{"formula": "LaSeCl", "sg": "P63/mmc", "xc": "HSEsol", "net magnetic moment [μB per atom]": 0.0}
{"formula": "PaB12", "sg": "Fm-3m", "case": "compare: mixture", "xc": "GGA-PBEsol", "volume in PBEsol [Å³ per atom]": 7.99, "formation energy in PBEsol [eV per atom]": -0.309}